First-principles data

At the r²SCAN molecular dynamics level, the recoil ejection of Mo from the surface of initially clean Mo(110) with 7.2 H atoms added per nm² (outward normal kick of 8.211 eV, Mo site with 10 Mo-Mo and 2 Mo-H bonds to the surface, 1.11 Å down from the uppermost atom, 0.84 nm² surface cell at 0 K, one trajectory) shows a largest force drawing Mo back toward the surface of 2.81 eV/Å, a displacement of Mo along the outward surface normal at the maximum restoring force of 0.55 angstrom, a zenith angle of the direction of travel as the ejected Mo clears the surface of 0 °, a kinetic energy of the outgoing molybdenum atom transverse to the surface normal as it comes free of 0.00 eV, a kinetic energy Ek of the slab as the molybdenum atom comes free of the surface of 0.32 eV and a displacement of the most displaced slab atom as the molybdenum atom clears the surface of 0.22 angstrom.